{"formula": "Mg₂Sc₂Y", "sg": "Cmcm, No. 63", "xc": "DFT-r2SCAN", "EFG tensor eigenvalue Vzz for Y [×10²¹ V/m²]": 1.98, "Y quadrupolar asymmetry parameter ηQ": 0.76}
{"formula": "InPd₃", "sg": "Pm3̄m, No. 221", "xc": "DFT-r2SCAN", "EFG tensor eigenvalue Vzz for In [×10²¹ V/m²]": 0.00}
{"formula": "RuY₂Zn₃", "sg": "R3̄m, No. 166", "xc": "DFT-r2SCAN", "EFG tensor eigenvalue Vzz for Zn [×10²¹ V/m²]": -5.21, "Zn quadrupolar asymmetry parameter ηQ": 0.18, "absolute value of the nuclear quadrupole coupling constant of zinc [MHz]": 15.4, "highest Zn NQR frequency [MHz]": 4.58}
{"formula": "C₁₄H₁₄Cl₂FeN₃O₃", "sg": "P1̄, No. 2", "xc": "r2SCAN+rVV10", "EFG tensor eigenvalue Vzz for Fe [×10²¹ V/m²]": -4.03, "Fe quadrupolar asymmetry parameter ηQ": 0.83}
{"formula": "CuVZn", "sg": "Cmme, No. 67", "xc": "DFT-r2SCAN", "EFG tensor eigenvalue Vzz for V [×10²¹ V/m²]": 1.62, "V quadrupolar asymmetry parameter ηQ": 0.65, "absolute value of the nuclear quadrupole coupling constant of vanadium [MHz]": 2.03, "highest V NQR frequency [MHz]": 0.417, "EFG tensor eigenvalue Vzz for Cu [×10²¹ V/m²]": 1.08, "Cu quadrupolar asymmetry parameter ηQ": 0.16}
{"formula": "Br₆Cu₂K₂Pb", "sg": "C2/m, No. 12", "xc": "r2SCAN+rVV10", "EFG tensor eigenvalue Vzz for K [×10²¹ V/m²]": -0.74, "K quadrupolar asymmetry parameter ηQ": 0.38, "absolute value of the nuclear quadrupole coupling constant of potassium [MHz]": 1.08, "highest K NQR frequency [MHz]": 0.554, "EFG tensor eigenvalue Vzz for Pb [×10²¹ V/m²]": -6.81, "Pb quadrupolar asymmetry parameter ηQ": 0.53}
{"formula": "Ti6Fe7Al16", "sg": "Fm-3m", "xc": "DFT-r2SCAN", "EFG tensor eigenvalue Vzz for Ti [×10²¹ V/m²]": 3.91, "Ti quadrupolar asymmetry parameter ηQ": 0.00, "absolute value of the nuclear quadrupole coupling constant of titanium [MHz]": 23.3, "highest Ti NQR frequency [MHz]": 5.00}
{"formula": "Al₉Fe₂Y", "sg": "I4₁/amd, No. 141", "xc": "DFT-r2SCAN", "EFG tensor eigenvalue Vzz for Y [×10²¹ V/m²]": -3.99, "Y quadrupolar asymmetry parameter ηQ": 0.08, "EFG tensor eigenvalue Vzz for Fe [×10²¹ V/m²]": 5.24, "Fe quadrupolar asymmetry parameter ηQ": 0.30}